Simulation summary

At the HSE06 hybrid DFT level, tetragonal IrCuZnAl (I-4m2, No. 119) shows a computed band gap of 0.00 eV.

According to MS0, tetragonal AgSc2AsSe2 (I-4m2, No. 119) has a computed band gap of 1.27 eV.